Within PET-OMat-S (machine-learned potential), a neutral As<sub>Ni</sub> center in ordered NiAs<sub>0.5</sub>Sb<sub>0.5</sub> (space group No. 187) (relative to the pure elements, supercell of 32 atoms) is found to have a defect formation enthalpy ΔH<sub>f</sub> of 1.81 eV.
A neutral Vac<sub>In</sub> center in chalcopyrite CuInSe<sub>2</sub> (relative to the pure elements, supercell of 32 atoms) was studied in GGA-PBEsol, where its defect formation enthalpy ΔH<sub>f</sub> equals 2.30 eV.
Within MACE-MPA-0 (machine-learned potential), a neutral Sb<sub>i</sub> center in BiSb<sub>3</sub>Te<sub>6</sub> (space group No. 8) (relative to the pure elements, supercell of 30 atoms) (remark: doubtful: it includes the strain energy of another functional's geometry) is found to have a defect formation enthalpy ΔH<sub>f</sub> of 1.65 eV.
Within SevenNet-0 (machine-learned potential), a neutral Vac<sub>Ta</sub> center in Ta<sub>2</sub>O<sub>5</sub> (space group No. 65) (supercell size: 28 atoms, chemical potential limit: O-rich) is found to have a defect formation enthalpy ΔH<sub>f</sub> of 2.86 eV.
A neutral Sb<sub>In</sub> center (site 4 of 4) in In<sub>4</sub>Al<sub>2</sub>As<sub>3</sub>Sb<sub>3</sub> (space group No. 1) (relative to the pure elements, supercell of 24 atoms) was studied in GGA-PBEsol (remark: doubtful), where its defect formation enthalpy ΔH<sub>f</sub> equals 1.15 eV.
Within GGA-PBE, a neutral Al<sub>Sb</sub> center in zinc-blende AlSb (supercell size: 32 atoms, chemical potential limit: Al-rich) (remark: doubtful) is found to have a defect formation enthalpy ΔH<sub>f</sub> of 1.86 eV.
A neutral O<sub>i</sub> center in alpha-ThSiO<sub>4</sub> (relative to the pure elements, supercell of 36 atoms) was studied in r²SCAN, where its defect formation enthalpy ΔH<sub>f</sub> equals 1.63 eV.
A neutral Vac<sub>Ru</sub> center in RuNiAl<sub>2</sub> (space group No. 123) (relative to the pure elements, supercell of 32 atoms) was studied in GGA-PBE (remark: doubtful: it includes the strain energy of another functional's geometry), where its defect formation enthalpy ΔH<sub>f</sub> equals 1.83 eV.
Within PET-OMat-S+D3(BJ) (machine-learned potential), a neutral S vacancy (site 2 of 3) in Bi4S3Te3 (space group P1) (30-atom cell, from the pure elements) is found to have a defect formation enthalpy ΔH<sub>f</sub> of 2.37 eV.
Within SevenNet-0 (machine-learned potential), a neutral W<sub>i</sub> center in W (space group No. 229) (relative to the pure elements, supercell of 32 atoms) is found to have a defect formation enthalpy ΔH<sub>f</sub> of 6.48 eV.
Within DFT-LDA, a neutral Vac<sub>Mg</sub> center (site 1 of 2) in ordered MgSn<sub>0.5</sub>Si<sub>0.5</sub>N<sub>2</sub> (space group No. 82) (relative to the pure elements, supercell of 32 atoms) is found to have a defect formation enthalpy ΔH<sub>f</sub> of 6.19 eV.
Within vdW-DF-cx, a neutral Sn vacancy in SnGeSi4 (space group P-1) (36-atom cell, from the pure elements) (remark: doubtful: it includes the strain energy of another functional's geometry) is found to have a defect formation enthalpy ΔH<sub>f</sub> of 3.15 eV.
A neutral Al<sub>Se</sub> center in chalcopyrite CuAlSe<sub>2</sub> (relative to the pure elements, supercell of 32 atoms) was studied in PBE+D3(BJ) (remark: doubtful: it includes the strain energy of another functional's geometry), where its defect formation enthalpy ΔH<sub>f</sub> equals 3.89 eV.
Within GGA-PBE, a neutral Pd<sub>Ni</sub> center in PdNiSi (space group No. 157) (relative to the pure elements, supercell of 27 atoms) is found to have a defect formation enthalpy ΔH<sub>f</sub> of 0.00 eV.
A neutral Vac<sub>Hf</sub> center (site 3 of 3) in Hf<sub>3</sub>SSe<sub>5</sub> (space group No. 156) (relative to the pure elements, supercell of 63 atoms) was studied in PBE+D3(BJ) (remark: doubtful), where its defect formation enthalpy ΔH<sub>f</sub> equals 6.94 eV.
A neutral Vac<sub>W</sub> center in 2H-WS<sub>2</sub> (supercell size: 24 atoms, chemical potential limit: S-rich) was studied in optB88-vdW (remark: doubtful: it includes the strain energy of another functional's geometry), where its defect formation enthalpy ΔH<sub>f</sub> equals 3.00 eV.
Within GGA-PBEsol, a neutral Vac<sub>Ni</sub> center (site 1 of 2) in CoNi<sub>3</sub>Si<sub>8</sub> (space group No. 47) (relative to the pure elements, supercell of 24 atoms) is found to have a defect formation enthalpy ΔH<sub>f</sub> of 2.58 eV.
A neutral H<sub>i</sub> center in zinc-blende GaN (supercell size: 32 atoms, chemical potential limit: N-rich) was studied in GGA-PBEsol (remark: doubtful), where its defect formation enthalpy ΔH<sub>f</sub> equals 2.66 eV.
A neutral In<sub>Ga</sub> center in ordered In<sub>0.25</sub>Ga<sub>0.25</sub>Al<sub>0.5</sub>Sb (space group No. 156) (relative to the pure elements, supercell of 32 atoms) was studied in GGA-PBEsol, where its defect formation enthalpy ΔH<sub>f</sub> equals 0.09 eV.
A neutral Vac<sub>N</sub> center (next to 3 Al and 1 Ga) in Ga<sub>2</sub>AlN<sub>3</sub> (space group No. 186) (relative to the pure elements, supercell of 36 atoms) was studied in SevenNet-l3i5 (machine-learned potential), where its defect formation enthalpy ΔH<sub>f</sub> equals 5.77 eV.
Within PBE+D3(BJ), a neutral P<sub>Sb</sub> center in In<sub>3</sub>P<sub>2</sub>Sb (space group No. 156) (relative to the pure elements, supercell of 24 atoms) is found to have a defect formation enthalpy ΔH<sub>f</sub> of -0.45 eV.
A neutral Cu<sub>i</sub> center in Ge<sub>2</sub>Si (space group No. 119) (supercell size: 30 atoms, chemical potential limit: Si-rich) was studied in GGA-PBEsol (remark: doubtful: it includes the strain energy of another functional's geometry), where its defect formation enthalpy ΔH<sub>f</sub> equals 1.33 eV.
Within WC, a neutral Vac<sub>Si</sub> center (next to 3 Mo, 5 Si and 2 W) in W<sub>2</sub>MoSi<sub>6</sub> (space group No. 69) (relative to the pure elements, supercell of 27 atoms) (remark: doubtful: it includes the strain energy of another functional's geometry) is found to have a defect formation enthalpy ΔH<sub>f</sub> of 3.04 eV.
A neutral Vac<sub>O</sub> center (next to 1 Sc, 1 Ta and 1 Y) in YScTa<sub>2</sub>O<sub>8</sub> (space group No. 3) (relative to the pure elements, supercell of 24 atoms) was studied in MS2 (remark: doubtful: it includes the strain energy of another functional's geometry), where its defect formation enthalpy ΔH<sub>f</sub> equals 6.93 eV.
Within SevenNet-l3i5 (machine-learned potential), a neutral Vac<sub>N</sub> center (next to 1 Ge and 3 Si) in GeSi<sub>2</sub>N<sub>4</sub> (space group No. 74) (relative to the pure elements, supercell of 28 atoms) is found to have a defect formation enthalpy ΔH<sub>f</sub> of 3.35 eV.
A neutral Vac<sub>Se</sub> center (site 2 of 2) in Bi<sub>3</sub>Te<sub>2</sub>Se (space group No. 156) (relative to the pure elements, supercell of 36 atoms) was studied in DFT-LDA (remark: doubtful: it includes the strain energy of another functional's geometry), where its defect formation enthalpy ΔH<sub>f</sub> equals 2.16 eV.
Within PBE+D3(BJ), a neutral V vacancy (site 2 of 2) in W2V2S5Te3 (space group Cm) (24-atom cell, from the pure elements) is found to have a defect formation enthalpy ΔH<sub>f</sub> of 4.06 eV.
Within GGA-PBEsol, a neutral Vac<sub>Li</sub> center in layered alpha-LiAlO<sub>2</sub> (relative to the pure elements, supercell of 28 atoms) is found to have a defect formation enthalpy ΔH<sub>f</sub> of 4.98 eV.
A neutral Ir vacancy in A15 Ti3Ir (space group Pm-3n) (32-atom cell, Ti-rich) was studied in GGA-PBE, where its defect formation enthalpy ΔH<sub>f</sub> equals 2.43 eV.
Within WC, a neutral N<sub>As</sub> center in Ga<sub>3</sub>AlN<sub>3</sub>As (space group No. 156) (relative to the pure elements, supercell of 32 atoms) (remark: doubtful: it includes the strain energy of another functional's geometry) is found to have a defect formation enthalpy ΔH<sub>f</sub> of -1.65 eV.
A neutral I vacancy (site 2 of 2) in β-BiI (space group C2/m) (24-atom cell, Bi-rich) was studied in MACE-MPA-0+D3(BJ) (machine-learned potential), where its defect formation enthalpy ΔH<sub>f</sub> equals 0.96 eV.
Within TPSS, a neutral Vac<sub>In</sub> center in YInO<sub>3</sub> (space group No. 155) (relative to the pure elements, supercell of 30 atoms) (remark: doubtful: it includes the strain energy of another functional's geometry) is found to have a defect formation enthalpy ΔH<sub>f</sub> of 8.57 eV.